RPBE run on fcc Cu(111) / 6 atomic planes of Ta-terminated anti-CdI2-type Ta2N(0001) / fcc Cu(111) junction, layers given from bottom to top, coincidence supercell of 13:9:13 surface cells, strain ≤ 0.8%, close-packed directions rotated by 14° then 14° from one crystal to the next, both leads in the same orientation (remark: the same calculation in r2SCAN missed its lab check; an idealized interface) finished: thermodynamic work of adhesion, upper copper on Ta2N = 3.22 J m-2
r2SCAN+rVV10 run on ZnMe2 adsorbed on hydroxylated β-Ga2O3(010), with 5.8 terminal OH and 5.8 bridging OH per nm², molecular adsorption, coverage 0.73 nm⁻² (remark: at best metastable, as a reacted form is lower in r2SCAN+rVV10) finished: net Bader charge of the adsorbate = -0.02 e, ΔE_vac on adsorption = 0.54 eV
HSE06 on r2SCAN geometries run on amorphous In-Ga-Zn oxide (In:Ga:Zn = 2:3:1), Ga atom (bonded to 5 O; 2.37 Å from the defect) at interstitial H (charge +1; as a hydroxyl; nearest metals Ga at 2.4 Å, Ga at 2.7 Å, In at 2.7 Å, Zn at 2.8 Å and Ga at 2.9 Å) (remark: such values missed their lab check; a learned potential made the glass) finished: ⁷¹Ga NMR quadrupolar coupling parameter C_Q = 15.3 MHz
rev-vdW-DF2 run on surface-bound HN(CH3)2 on silicon-terminated C54-TiSi2(111) finished: shortest N–Si bond length between adsorbate and surface = 2.07 Å, adsorbate C–N bond length = 1.48 Å
LAK on r2SCAN geometries run on In-Ga-O in the amorphous phase (In:Ga at. ratio 1:1), O atom (bonded to 2 In and 1 Ga; 3.20 Å from the defect) at an O vacancy holding one H (charge +1; as H on metal; the missing O was bonded to 2 In and 1 Ga; nearest metals In at 1.8 Å, In at 2.0 Å, Ga at 2.8 Å, In at 3.6 Å and Ga at 3.7 Å) (remark: such values missed their lab check; a learned potential made the glass; includes a lasting rearrangement of the glass) finished: C_Q (e²qQ/h) of ¹⁷O = 4.90 MHz
r²SCAN run on amorphous In-Ga-Zn oxide (In:Ga:Zn = 2:1:1), 15 O atoms (those within 4 Å of the defect) at an O vacancy holding two H (charge 0; as two H on metals; the missing O was bonded to 1 In, 1 Ga and 1 Zn; nearest metals Zn at 1.5 Å, Ga at 2.0 Å, In at 2.2 Å, Ga at 2.8 Å and Zn at 3.7 Å) (remark: not checked against measurements; a learned potential made the glass) finished: average initial-state O 1s core-level binding energy shift relative to the same atoms in the defect-free structure = -0.07 eV
HSE06 (partly with r2SCAN force constants) + T-matrix and Boltzmann transport run on baddeleyite (zirconium(IV) oxide), Sn atom occupying a Zr lattice site, defect conc. 1E20/cm³, charge 0 (remark: the same calculation in r2SCAN missed its lab check; the host's anharmonic force constants fit less well than usual) finished: average phonon-defect scattering rate at 1.5 THz due to the mass difference only = 0.048 ns⁻¹, average phonon-defect scattering rate at 2 THz due to the mass difference only = 0.17 ns⁻¹, average phonon-defect scattering rate at 3 THz due to the mass difference only = 1.6 ns⁻¹, average phonon-defect scattering rate at 4 THz due to the mass difference only = 6.3 ns⁻¹, average phonon-defect scattering rate at 6 THz due to the mass difference only = 7.6 ns⁻¹, average phonon-defect scattering rate at 8 THz due to the mass difference only = 6.4 ns⁻¹
r2SCAN-D4/SMD//B3LYP-D4 run on reaction of the HF2⁻ anion with Si(OH)3–OSi(OH)3 (model compound for SiO2) that cleaves the Si–O linkage in water, microsolvated by 6 extra waters, 1 mol/L etchant, associative route, not the most favorable path found (remark: this method missed its lab check) finished: Gibbs free energy barrier at 25 °C (largest rise from the reactants or any preceding minimum) = 46.8 kJ mol⁻¹
DD-PBE0 run on O interstitial in an amorphous In-Zn mixed oxide (In:Zn = 2:1 by moles of metal), at a site where it rests at charge 0 as a peroxide ion, with O bonded to Zn at 1.96 Å, In at 2.20 Å, In at 2.56 Å, and O bonded to Zn at 2.03 Å, In at 2.23 Å (remark: a learned potential made the glass; not checked against measurements, and a related check on crystals missed; a single hole may be bound too weakly; one site in one model) finished: (−1/0) thermodynamic transition level below the conduction band edge = 0.49 eV, (−2/−1) thermodynamic transition level below the conduction band edge = 0.89 eV, (−1/0) thermodynamic transition level above the valence band edge = 1.97 eV, (−2/−1) thermodynamic transition level above the valence band edge = 1.57 eV
HSE06 + Boltzmann transport with a constant mean free path run on W2NiB2 (Immm, #71), crystal structure from r²SCAN, cell edges a, b, c in order of increasing length (remark: the same calculation in r2SCAN missed its lab check) finished: apparent carrier density 1/(e·abs(⟨RH⟩)) at 295 K = 6.54 ×10²² cm⁻³, Hall mobility per nm of mean free path at 295 K = 0.493 cm² V⁻¹ s⁻¹
r2SCAN with semicore states run on amorphous InGaZnO_x (In/Ga/Zn molar ratio 3/2/1), Ga atom (bonded to 4 O at 1.82 to 1.88 Å), defect-free, melt-quenched sample 1 (remark: such values missed their lab check; a learned potential made the glass) finished: ⁷¹Ga NMR quadrupolar coupling parameter C_Q = -20.5 MHz
LDA on PBEsol geometries run on a-TiAl, structure obtained by quenching the liquid (remark: a learned potential made the glass) finished: DOS at EF = 0.96 states/(eV atom), energy above the P4/mmm crystal = 0.218 eV/atom
r2SCAN+rVV10//rev-vdW-DF2 run on elementary step CH2NCH* + * → CHNCH* + H* on Ir(111) (remark: the same calculation in rev-vdW-DF2 missed its lab check) finished: transition-state energy relative to the adsorbed reactant = 0.76 eV
rev-vdW-DF2//r2SCAN+rVV10 run on amorphous Al2O3 with 7.2×10¹⁴ OH/cm², full inhibitor layer of pinacolborane (bound by HBpin + H* → BC6H12O2* + H2), 1.11 nm² surface unit cell, packing density 2.7 molecules/nm² (remark: r2SCAN+rVV10 missed its lab check on layers' densities and losses; one patch of a glass that a learned potential made; the slab has a lower form) finished: layer-averaged reaction energy per molecule = -1.56 eV, reaction energy of putting back the most weakly held molecule = -1.38 eV
ωB97M-V//ωB97X-D3(BJ) run on dissociative attachment process e + MoF5(NH2) → F⁻ + MoF4(NH2) in the gas phase (remark: not checked against measurements) finished: Eth (thermochemical, 0 K) = -0.30 eV
r2SCAN+rVV10 run on one Au atom on free-standing pristine hexagonal bilayer SiO2 (remark: not checked against measurements; a trap on the path costs more to leave) finished: through-sheet diffusion barrier from where the atom lands = 0.48 eV
RPBE//rev-vdW-DF2 run on Si2H6* → SiH3SiH2* + H* on Mo(110) precovered with 2.7 N(CH3)2/nm², lateral cell area: 1.12 nm² (remark: the layer rearranges into a higher form than its reference, and a lower one may exist; an adsorbate has partly split; an adsorbed state may be short-lived; no saddle was found on the path; a reactant or product has no intact minimum; further bonds break past the saddle) finished: proposed-path E_max relative to infinitely separated product adsorbates = 2.51 eV
r²SCAN run on W_Si substitutional defect at the coincidence-site interface of tetragonal-phase WSi2(110) and Ta-terminated WC-structured TaN(0001), substituting on the most open Si site, one antisite atom per 0.71 nm², matched at 4:9 surface cells, rotated by 0.2°, TaN strained by 3.1% and 2.3% (remark: not checked against measurements; an idealized interface, with no sites tried inside the TaN) finished: solute segregation energy, referenced to a substitutional site in bulk WSi2 (negative values favour segregation) = -3.03 eV
PBEsol on rescaled r2SCAN geometries run on RuAl (ruthenium monoaluminide) (Pm-3m, #221), boron trapped by the ruthenium vacancy, B next to 7 Ru and 1 Al, one Al atom moved from its own site to a site of Ru, including the vacancy's formation, B taken from α-rhombohedral B, removed Ru referred to the pure element (remark: not checked against measurements) finished: heat of solution without zero-point correction = 1.78 eV
PBEsol on r2SCAN geometries run on amorphous SiO2 between TiN(001) electrodes with 1.7 more O per nm², model's 8 O atoms bonded to two Si and one Ti in the amorphous SiO2 in a stack (remark: atoms' shifts narrowly missed their lab check; one small model of the interface; the shift's zero is unsure by a few tenths of an eV) finished: mean oxygen 1s core-level binding-energy shift (initial state) from the average over the amorphous SiO2 region 3 to 5.5 Å from the metal = 0.65 eV, lowest oxygen 1s core-level binding-energy shift (initial state) from the average over the amorphous SiO2 region 3 to 5.5 Å from the metal = 0.39 eV, maximum initial-state ΔEB(O 1s) relative to the mean EB at 3–5.5 Å from the metal in amorphous SiO2 = 1.22 eV
LAK on r2SCAN geometries run on amorphous InGaZnO4 of low density (5.24 g/cm³), Zn atom (bonded to 4 O; 2.80 Å from the defect) at interstitial H (charge +1; as a hydroxyl; nearest metals Ga at 2.4 Å, Ga at 2.5 Å, Ga at 2.5 Å, Ga at 2.6 Å and Zn at 2.8 Å) (remark: such values missed their lab check; a learned potential made the glass) finished: ⁶⁷Zn quadrupolar coupling constant C_Q = 50.1 MHz
ωB97M-V//ωB97X-D3(BJ) run on gaseous IrOF2⁻, anion of: difluorooxoiridium finished: spin multiplicity of the ground state = 3
HSE06-D3(BJ)//r2SCAN+rVV10 with a ωB97M-V cluster correction run on fluorine-passivated Si(100)-2×1 surface with one fluorine atom on each dimer atom, etch step (*Si)2(*SiF)Si• + NF3(g) → (*Si)2(*SiF)SiF + NF2(g) (the dangling bond taking F from NF3), 1.18 nm² slab model (remark: r2SCAN+rVV10 missed its lab check on barriers; semilocal DFT tends to lower or remove radicals' barriers) finished: intrinsic activation barrier (referenced to the adsorbed reactants) = 0.41 eV, barrier height relative to the separated reactants = 0.28 eV, reverse barrier from the adsorbed products = 3.60 eV, effective barrier (largest energy rise from an earlier to a later state along the pathway, including desorption) = 0.41 eV
r2SCAN + Landauer transport run on bcc Mo(110) / about 7 Å of melt-quenched MoO2 / fcc Rh(111) junction, mean of 3 small samples, listed from the bottom up, matched at 14:15 surface cells, strained by up to 1.7%, each crystal's close-packed rows turned from the last one's by 11° (remark: this method missed its lab check on sharp joins of pure metals; a learned potential made the glass) finished: AR = 10.7 fΩ m²